HfTiGe4 (Amm2) by r2SCAN -> Im ε_inter at ħω = 3 eV 23, Im ε_inter at ħω = 5 eV 15
Sc4RhAl (F-43m) by r2SCAN -> Im ε_inter at ħω = 3 eV 10, Im ε_inter at ħω = 5 eV 6.8
SrRhCuGe2 (I-4m2) by r2SCAN -> Im ε_inter at ħω = 0.5 eV 57, Im ε_inter at ħω = 0.75 eV 36, Im ε_inter at ħω = 1 eV 16, Im ε_inter at ħω = 1.25 eV 10, Im ε_inter at ħω = 1.5 eV 9.4, Im ε_inter at ħω = 2 eV 5.4
La2Rh4ZnAs3 (P-4m2) by r2SCAN -> Im ε_inter at ħω = 3 eV 12, Im ε_inter at ħω = 5 eV 7.8
Sr2Cu3AgSb4 (P-4m2) by r2SCAN -> Im ε_inter at ħω = 3 eV 17, Im ε_inter at ħω = 5 eV 7.0
BiRh3O6 (Cmmm) by r2SCAN -> Im ε_inter at ħω = 0.5 eV 8.1, Im ε_inter at ħω = 0.75 eV 15, Im ε_inter at ħω = 1 eV 17, Im ε_inter at ħω = 1.25 eV 14, Im ε_inter at ħω = 1.5 eV 8.9, Im ε_inter at ħω = 2 eV 6.2
La2Ir4InSn3 (P-4m2) by r2SCAN -> Im ε_inter at ħω = 3 eV 12, Im ε_inter at ħω = 5 eV 8.4
Ni5IrZn4 (P4/mmm) by r2SCAN -> Im ε_inter at ħω = 0.5 eV 114, Im ε_inter at ħω = 0.75 eV 53, Im ε_inter at ħω = 1 eV 36, Im ε_inter at ħω = 1.25 eV 30, Im ε_inter at ħω = 1.5 eV 24, Im ε_inter at ħω = 2 eV 19
Hf4Mn3Ru (P4/mmm) by r2SCAN -> Im ε_inter at ħω = 0.5 eV 41, Im ε_inter at ħω = 0.75 eV 42, Im ε_inter at ħω = 1 eV 32, Im ε_inter at ħω = 1.25 eV 26, Im ε_inter at ħω = 1.5 eV 25, Im ε_inter at ħω = 2 eV 18
Sr2Zn2Bi3 (Cmcm) by r2SCAN+rVV10 -> Im ε_inter at ħω = 0.5 eV 14, Im ε_inter at ħω = 0.75 eV 18, Im ε_inter at ħω = 1 eV 13, Im ε_inter at ħω = 1.25 eV 13, Im ε_inter at ħω = 1.5 eV 17, Im ε_inter at ħω = 2 eV 19
Ba2CaCu2 (P4/mbm) by r2SCAN -> Im ε_inter at ħω = 3 eV 5.6, Im ε_inter at ħω = 5 eV 2.5
Zr3Se2 (I4/mmm) by r2SCAN+rVV10 -> Im ε_inter at ħω = 0.5 eV 14, Im ε_inter at ħω = 0.75 eV 8.6, Im ε_inter at ħω = 1 eV 17, Im ε_inter at ħω = 1.25 eV 19, Im ε_inter at ħω = 1.5 eV 16, Im ε_inter at ħω = 2 eV 10
Mg2Rh5ZnP2 (P4/mbm) by r2SCAN -> Im ε_inter at ħω = 0.5 eV 52, Im ε_inter at ħω = 0.75 eV 44, Im ε_inter at ħω = 1 eV 35, Im ε_inter at ħω = 1.25 eV 33, Im ε_inter at ħω = 1.5 eV 23, Im ε_inter at ħω = 2 eV 15
La2IrSi (Amm2) by r2SCAN -> Im ε_inter at ħω = 3 eV 12, Im ε_inter at ħω = 5 eV 9.3
ScRhPdBi (F-43m) by r2SCAN -> Im ε_inter at ħω = 0.5 eV 32, Im ε_inter at ħω = 0.75 eV 14, Im ε_inter at ħω = 1 eV 8.9, Im ε_inter at ħω = 1.25 eV 15, Im ε_inter at ħω = 1.5 eV 26, Im ε_inter at ħω = 2 eV 12
La2Rh2Pd4B (P4/mmm) by r2SCAN -> Im ε_inter at ħω = 3 eV 15, Im ε_inter at ħω = 5 eV 12